Cleavage along the (111) plane of IrAl in No. 221 (stepped cleavage surface, 4.23 Å × 7.33 Å surface cell) was studied in RPBE on rescaled r2SCAN geometries (remark: not checked against measurements; may be of another magnetic state), where its relaxed work of separation (both faces together, for the lowest structure found in r2SCAN) equals 4.07 J/m². Cleavage along the (01-12) plane of WC in No. 187 (WC-type phase, step-like cut, periodic cell of 5.79 × 5.82 Å²) was studied in r2SCAN meta-GGA (remark: not checked against measurements; r2SCAN probably overstates the clean faces' magnetism), where its relaxed work of separation (both faces together, for the lowest structure found in r2SCAN) equals 8.06 J/m². Within RPBE on rescaled r2SCAN geometries, cleavage along the (100) plane of ZrSi2 in No. 63 (C49-type (c < a < b setting), cleavage splitting one atomic layer between both surfaces, terminations of 1 Zr + 1 Si and 1 Zr + 3 Si per surface cell) (remark: not checked against measurements) is found to have a relaxed work of separation (both faces together, in the 1×1 cell) of 3.26 J/m². Within RPBE on rescaled r2SCAN geometries, cleavage along the (110) plane of ZrN in No. 225 (both surfaces Zr–N terminated, initial interplanar distance 1.62 Å at the cleavage plane) (remark: not checked against measurements) is found to have a relaxed work of separation (both faces together, in the 1×1 cell) of 4.70 J/m², a rigid work of separation (both faces together, unrelaxed) of 5.16 J/m² and a peak traction (in rigid separation, estimated at r2SCAN's peak opening) of 35.4 GPa. Within r2SCAN meta-GGA, cleavage along the (111) plane of InP in No. 216 (cleaved between atomic layers 2.56 Å apart, one surface In-terminated and the other P-terminated) (remark: not checked against measurements; may depend on the slab's thickness) is found to have a relaxed work of separation (both faces together, in the 1×1 cell) of 2.59 J/m², a rigid work of separation (both faces together, unrelaxed) of 2.62 J/m² and a rigid work of separation per broken bond of 2.47 eV. Within PBEsol on rescaled r2SCAN geometries, cleavage on the (100) plane of V in Im-3m (cut between atomic planes 1.49 Å apart) (remark: not checked against measurements; may be of another magnetic state) is found to have a relaxed work of separation (both faces together, in the 1×1 cell) of 5.41 J/m², a rigid work of separation (both faces together, unrelaxed) of 5.83 J/m² and a peak traction (in rigid separation, estimated at r2SCAN's peak opening) of 32.5 GPa. Brittle cleavage along a (111) sheet of Pb solutes occupying Ir lattice sites in Ir in No. 225 (3.91 Pb atoms/nm² (1 per 4 primitive surface cells), charge-neutral supercell, cleaved between atomic layers 2.22 Å apart) was studied in r2SCAN meta-GGA (remark: not checked against measurements), where its relaxed work of separation (both faces together) equals 2.97 J/m². Cleavage along the (100) plane of Cu3Pd in No. 221 (L1₂ structure, cleaved between planes 1.84 Å apart, pure Cu termination on one face and mixed Cu–Pd on the other) was studied in r2SCAN meta-GGA (remark: not checked against measurements), where its relaxed work of separation (both faces together, in the 1×1 cell) equals 3.47 J/m², its rigid work of separation (both faces together, unrelaxed) equals 3.53 J/m², its peak traction (in rigid separation) equals 23.5 GPa, its opening at the peak traction equals 0.6 Å and its rigid work of separation per broken bond equals 0.37 eV. Cleavage along the (111) plane of CoAl in No. 221 (cleaved between atomic layers 0.81 Å apart, one surface Al-terminated and the other Co-terminated) was studied in r2SCAN meta-GGA (remark: not checked against measurements), where its relaxed work of separation (both faces together, in the 1×1 cell) equals 6.12 J/m². Cleavage along the (10-10) plane of MoC in No. 187 (WC-type phase, step-like cut, periodic cell of 5.64 × 5.82 Å²) was studied in PBEsol on rescaled r2SCAN geometries (remark: not checked against measurements), where its relaxed work of separation (both faces together, for the lowest structure found in r2SCAN) equals 6.43 J/m². Cleavage along the (10-11) plane of Co in No. 194 (split where the atomic layer spacing is 1.56 Å) was studied in r2SCAN+rVV10 on rescaled PBEsol geometries (remark: not checked against measurements), where its relaxed work of separation (both faces together, in the 1×1 cell) equals 5.75 J/m², its rigid work of separation (both faces together, unrelaxed) equals 5.78 J/m² and its peak traction (in rigid separation, estimated at PBEsol's peak opening) equals 34.4 GPa. Cleavage along the (100) plane of HfO2 in No. 29 (polar orthorhombic structure, axes b < c < a, cut between atomic planes 0.17 Å apart, with O outermost on both sides) was studied in HSE06 on r2SCAN geometries (remark: not checked against measurements; may depend on the slab's thickness; not fully relaxed), where its relaxed work of separation (both faces together, in the 1×1 cell) equals 3.10 J/m². Within PBEsol on rescaled r2SCAN geometries, cleavage along the (100) plane of Ge in No. 227 (interlayer spacing 1.42 Å at the cleavage plane, 8.03 Å × 8.03 Å reconstruction cell) (remark: not checked against measurements; may be of another magnetic state) is found to have a relaxed work of separation (both faces together, for the lowest structure found in r2SCAN) of 1.917 J/m². Within HSE06 on r2SCAN geometries, cleavage along the (10-10) plane of Si in No. 194 (2H diamond-type polytype, separated between layers 2.21 Å apart) (remark: not checked against measurements) is found to have a relaxed work of separation (both faces together, in the 1×1 cell) of 2.69 J/m². Cleavage along the (210) plane of NaCl in No. 225 (stepped cleavage surface, 5.60 Å × 12.52 Å surface cell) was studied in r2SCAN meta-GGA (remark: not checked against measurements), where its relaxed work of separation (both faces together, for the lowest structure found in r2SCAN) equals 0.591 J/m². Brittle cleavage along a (111) sheet of Cu solutes occupying Rh lattice sites in Rh in No. 225 (4.0 Cu atoms/nm² (1 per 4 primitive surface cells), charge-neutral supercell, cleaved between atomic layers 2.19 Å apart) was studied in PBEsol on rescaled r2SCAN geometries (remark: not checked against measurements; may be of another magnetic state), where its relaxed work of separation (both faces together) equals 4.68 J/m².